| Compound | Theory | Ionization potential [eV] | Electron affinity energy [eV] |
|---|---|---|---|
| CN/I-modified Si(111) (θ_CN = 2/3, θ_I = 1/3) | VASP (HSE06) | 7.70 | 6.53 |